Computed values

Within DFT-HSE06, W$_4$CuAgGa$_2$ (space group Pm) (+1.5% equibiaxial strain in (001)) is found to have a density of states N(E) averaged over approximately E$_F$ ± 0.2 eV of 0.317 states/eV per atom, a ΔE vs. the undeformed cell of 4.151 meV per atom and a mean in-plane normal stress in the tension-positive convention of 3.756 GPa. Y2BiO2 (space group I4/mmm) (at 5 GPa) was studied in LAK, where its density of states N(E) averaged over approximately E$_F$ ± 0.2 eV equals 0.110 states/eV per atom. Ce2Ru2Al2C (space group C2/m) (-1% uniaxial strain along [100]) was studied in HSEsol, where its density of states N(E) averaged over approximately E$_F$ ± 0.2 eV equals 0.458 states/eV per atom, its spin polarization near E$_F$ equals 0.44 % and its largest local magnetic moment (spin contribution) equals 0.940 μ_B. Fe$_3$CoNi$_4$ (space group C2/m) was studied in DFT-r2SCAN, where its density of states N(E) averaged over approximately E$_F$ ± 0.2 eV equals 0.558 states/eV per atom, its spin polarization near E$_F$ equals -54.01 % and its largest local magnetic moment (spin contribution) equals 2.914 μ_B.